With r²SCAN with HSE06 band edges, we obtain for the Sb/ZnSe(001) metal-semiconductor junction (remark: this method failed a lab check: a barrier's change between two contacts on one III–V crystal; this method failed a lab check: a barrier's change between two nitrides or other such compounds on Si or Ge) an electron injection barrier of 1.32 eV and a hole injection barrier of 0.969 eV. In experiments on Sb on ZnSe, the Schottky barrier for electrons is 1.34 eV (300 K, n-type, highest reported value).
With r²SCAN+rVV10 with HSE06 band edges, we obtain for an Os(10-10) contact to GaSe monolayer (remark: this method failed a lab check: a barrier's change between two contacts, against spectra) an electron injection barrier of 0.962 eV and a hole injection barrier of 2.03 eV.
With r²SCAN+rVV10 with HSE06 band edges, we obtain for the hexagonal Ti(10-10)/tetragonal Ba₄As₂O(101) interface, lattice match 4 (remark: this method failed a lab check: a barrier's change between two metals on one substrate) an electron injection barrier of -0.275 eV and a hole injection barrier of 1.41 eV.
With r²SCAN+rVV10 with HSE06 band edges, we obtain for Fm-3m Pt(110) on Pm-3m RbHgF3(110), fit 2 (remark: this method failed a lab check: a barrier's change between two metals on one substrate) an electron injection barrier of 0.764 eV and a hole injection barrier of 1.46 eV.
With r²SCAN+rVV10 with HSE06 band edges, we obtain for Im-3m Na(110) on Pna21 BiInO3(010) (remark: this method failed a lab check: a barrier's change between two metals on one substrate) an electron injection barrier of 1.22 eV and a hole injection barrier of 2.62 eV.
With r²SCAN+rVV10 with HSE06 band edges, we obtain for the fcc Ni(100)/α-B₆O(01-12) interface (remark: this method failed a lab check: a barrier's change between two metals on one substrate) an electron injection barrier of 1.43 eV and a hole injection barrier of 1.37 eV.
With r²SCAN+rVV10 with HSE06 band edges, we obtain for Fm-3m TiN(100) on I41/amd Mg2NF(001) (remark: this method failed a lab check: a barrier's change between two metals on one substrate) an electron injection barrier of 0.270 eV and a hole injection barrier of 3.40 eV.
With r²SCAN+rVV10 with HSE06 band edges, we obtain for the orthorhombic YGe(001)/orthorhombic InPO₄(011) interface (remark: this method failed a lab check: a barrier's change between two metals on one substrate) an electron injection barrier of 0.872 eV and a hole injection barrier of 3.66 eV.
Calculations on Pmmn CuTe(001) on Pa-3 FeS2(100) with r²SCAN+rVV10 with HSE06 band edges (remark: this method failed a lab check: a barrier's change between two metals on one substrate) yield an electron injection barrier of 0.645 eV and a hole injection barrier of 1.59 eV.
Calculations on P63/mmc Cr2AlC(0001) on R-3m AgInO2(11-20), fit 2 with r²SCAN+rVV10 with HSE06 band edges (remark: this method failed a lab check: a barrier's change between two metals on one substrate) yield an electron injection barrier of -0.114 eV and a hole injection barrier of 1.73 eV.
Calculations on the cubic CoSi₂(110)/monoclinic BiVO₄(010) interface, lattice match 3 with r²SCAN+rVV10 with HSE06 band edges (remark: this method failed a lab check: a barrier's change between two metals on one substrate) yield an electron injection barrier of 0.330 eV and a hole injection barrier of 2.81 eV.
Calculations on Ru(0001)/Li₂O(110) with r²SCAN+rVV10 with HSE06 band edges yield an electron injection barrier of 3.50 eV.
Calculations on the CaF2-type NiSi₂(111)/rhombohedral InGaZnO₄(11-20) interface with r²SCAN+rVV10 with HSE06 band edges (remark: this method failed a lab check: a barrier's change between two metals on one substrate) yield an electron injection barrier of -0.131 eV and a hole injection barrier of 3.12 eV.
With r²SCAN+rVV10 with HSE06 band edges, we obtain for the cubic Nb₃Sn(100)/cubic CsCl(110) interface (remark: this method failed a lab check: a barrier's change between two metals on one substrate) an electron injection barrier of 2.00 eV and a hole injection barrier of 4.58 eV.
Calculations on the body-centered cubic Mo(110)/rhombohedral RbNdO₂(10-14) interface with r²SCAN+rVV10 with HSE06 band edges (remark: this method failed a lab check: a barrier's change between two metals on one substrate; 4f levels left out) yield an electron injection barrier of 0.947 eV and a hole injection barrier of 3.84 eV.
Calculations on the tetragonal HfSiS(001)/rhombohedral NaInS₂(10-14) interface with r²SCAN+rVV10 with HSE06 band edges (remark: this method failed a lab check: a barrier's change between two metals on one substrate) yield an electron injection barrier of 1.43 eV and a hole injection barrier of 1.38 eV.
With r²SCAN with HSE06 band edges, we obtain for the TiSi/In₂AsP(001) metal-semiconductor junction (remark: this method failed a lab check: a barrier's change between two contacts on one III–V crystal; this method failed a lab check: a barrier's change between two nitrides or other such compounds on Si or Ge) an electron injection barrier of 0.0190 eV and a hole injection barrier of 0.732 eV.
With r²SCAN+rVV10 with HSE06 band edges, we obtain for a Cr(110) contact to WS₂ monolayer (remark: this method failed a lab check: a barrier's change between two contacts, against spectra) an electron injection barrier of 0.838 eV and a hole injection barrier of 1.23 eV.
Calculations on the Be/AlGaSb₂(001) metal-semiconductor junction with r²SCAN with HSE06 band edges (remark: this method failed a lab check: a barrier's change between two contacts on one III–V crystal; this method failed a lab check: a barrier's change between two nitrides or other such compounds on Si or Ge) yield an electron injection barrier of 0.416 eV and a hole injection barrier of 0.432 eV.
With r²SCAN+rVV10 with HSE06 band edges, we obtain for Fm-3m Al(100) on Fm-3m NiO(100) (remark: this method failed a lab check: a barrier's change between two metals on one substrate) an electron injection barrier of 1.96 eV and a hole injection barrier of 2.67 eV.
With r²SCAN+rVV10 with HSE06 band edges, we obtain for P4/mmm MnIr(110) on P4/nmm WO3(001) (remark: this method failed a lab check: a barrier's change between two metals on one substrate) an electron injection barrier of -0.864 eV and a hole injection barrier of 2.53 eV.
With r²SCAN+rVV10 with HSE06 band edges, we obtain for the tetragonal Mo₂B(211)/cubic GeTe(100) interface (remark: this method failed a lab check: a barrier's change between two metals on one substrate) an electron injection barrier of 0.273 eV and a hole injection barrier of 0.00874 eV.
Calculations on monolayer MoSSe (S side down) on Nb2CS2 with r²SCAN+rVV10 with HSE06 band edges (remark: this method failed a lab check: a barrier's change between two contacts, against spectra) yield an electron injection barrier of 1.16 eV and a hole injection barrier of 0.792 eV.
Calculations on monolayer antimonene on Bi(0001) with r²SCAN+rVV10 with HSE06 band edges (remark: this method failed a lab check: a barrier's change between two contacts, against spectra) yield an electron injection barrier of 0.537 eV and a hole injection barrier of 0.933 eV.
Calculations on a Co(0001) contact to SnS₂ monolayer with r²SCAN+rVV10 with HSE06 band edges (remark: the sheet didn't stay whole; this method failed a lab check: a barrier's change between two contacts, against spectra) yield an electron injection barrier of 0.341 eV and a hole injection barrier of 2.12 eV.
With r²SCAN+rVV10 with HSE06 band edges, we obtain for the fcc Cu(110)/t-HfO₂(100) interface, lattice match 2 (remark: this method failed a lab check: a barrier's change between two metals on one substrate) an electron injection barrier of 2.08 eV and a hole injection barrier of 4.22 eV.
With r²SCAN+rVV10 with HSE06 band edges, we obtain for the cubic CoSi₂(111)/cubic BaO(100) interface (remark: this method failed a lab check: a barrier's change between two metals on one substrate) an electron injection barrier of 1.56 eV and a hole injection barrier of 1.66 eV.
With r²SCAN with HSE06 band edges, we obtain for the Ru/SiGe(100) metal-semiconductor junction an electron injection barrier of 0.665 eV and a hole injection barrier of 0.369 eV.
Calculations on TiGe2 on BAs(110) with r²SCAN with HSE06 band edges (remark: this method failed a lab check: a barrier's change between two contacts on one III–V crystal; this method failed a lab check: a barrier's change between two nitrides or other such compounds on Si or Ge) yield an electron injection barrier of 1.25 eV and a hole injection barrier of 0.509 eV.
With r²SCAN+rVV10 with HSE06 band edges, we obtain for the trigonal ZrTe₂(0001)/tetragonal BaO₂(110) interface (remark: this method failed a lab check: a barrier's change between two metals on one substrate) an electron injection barrier of 2.75 eV and a hole injection barrier of 1.10 eV.
Calculations on the tetragonal TaO₂(100)/cubic BN(111)B interface, lattice match 2 with r²SCAN+rVV10 with HSE06 band edges (remark: this method failed a lab check: a barrier's change between two metals on one substrate) yield an electron injection barrier of 4.04 eV and a hole injection barrier of 1.75 eV.
With r²SCAN+rVV10 with HSE06 band edges, we obtain for P63/mmc Co(10-11) on P-3m1 MgBe2N2(10-11) (remark: this method failed a lab check: a barrier's change between two metals on one substrate) an electron injection barrier of 3.47 eV and a hole injection barrier of 1.96 eV.